Computed values

HfZr3N4 (C2/m), +0.75% uniaxial strain along [100] / vdW-DF2 / density of states within about 0.2 eV of the Fermi level 0.356 states/eV per atom / energy relative to the unstrained cell 0.598 meV/atom / uniaxial stress, positive in tension 2.094 GPa
Ni2AgCu5 (Pmm2), -1% uniaxial strain along [100] / r2SCAN / density of states within about 0.2 eV of the Fermi level 0.480 states/eV per atom / energy relative to the unstrained cell 0.563 meV/atom / uniaxial stress, positive in tension -1.493 GPa
CdCuZn2O4 (P2/m) / AM05 / density of states within about 0.2 eV of the Fermi level 0.459 states/eV per atom
FeMn (Pm-3m) / BEEF-vdW / density of states within about 0.2 eV of the Fermi level 1.193 states/eV per atom / mean Fermi velocity 3.059 10⁵ m/s / spin polarisation near the Fermi level 48.80 % / largest spin moment on one atom 1.700 μB
TiMo2Ni (R-3m) / HSE06 / density of states within about 0.2 eV of the Fermi level 0.853 states/eV per atom / mean Fermi velocity 3.400 10⁵ m/s
Zr2VS4Se2 (P3m1), at 4 GPa / optPBE-vdW / density of states within about 0.2 eV of the Fermi level 0.389 states/eV per atom / spin polarisation near the Fermi level -26.70 % / largest spin moment on one atom 0.873 μB
Cu2Si2PBi3 (C2) / PBEsol / density of states within about 0.2 eV of the Fermi level 0.156 states/eV per atom
FeNiTe (P-3m1) / SOGGA / density of states within about 0.2 eV of the Fermi level 0.723 states/eV per atom / spin polarisation near the Fermi level -10.15 % / largest spin moment on one atom 2.447 μB / magnetocrystalline anisotropy (positive for an easy axis) 0.022 meV/atom / magnetocrystalline anisotropy per volume (positive for an easy axis) 0.203 MJ/m³ / orbital moment of the most magnetic element 0.049 μB